Within PBEsol on HSE06 geometries, Zn in an interstitial position in diamond cubic Si (charge +1, spin 1/2, about Td symmetry, nucleus: Si with 4 Si at 2.35 to 2.36 Å, 4.54 Å from the atom with the most spin, mean of 12 alike) (remark: probably depends on the cell's size) is found to have a ∫(ρ↑ − ρ↓) dV over the atom's Voronoi cell of 0.010 electrons.